First-principles data

HLE17 predicts that trigonal InAlPAs [P3m1, #156] has a theoretical direct gap E_g,dir of 1.562 eV.
PBEsol+DMFT predicts that tetragonal Pt8Pd2ZnHg [I4/mmm, #139] (using the Pt8Ni2ZnHg cell parameters) has a theoretical band gap E_g of 0.00 eV.